First-principles data

double perovskite Ba2MoNiO6 by r2SCAN+U → epitaxial strain on sapphire(0001) (best symmetry-preserving lattice match) 13.4 %, minimum lattice-matching area on a sapphire(0001) substrate at 2% tolerance 85 Å², misfit strain for the best simple symmetry-preserving match to Co(0001) 13.4 %, lattice-mismatch strain for the best simple fit to an α-Al2O3(0001) substrate 13.4 %